Computed values

| crystal | symmetry | functional | volume [Å³ per atom] |
|---|---|---|---|
| PtPbO2 | Cmcm | r²SCAN | 18.8 |
| Bi2Mg | R-3m | r2SCAN+rVV10 | 30.5 |
| lithium azide (LiN3) | Pa-3 | r²SCAN | 10.7 |
| Pt13Co16 | I-43m | r²SCAN | 13.2 |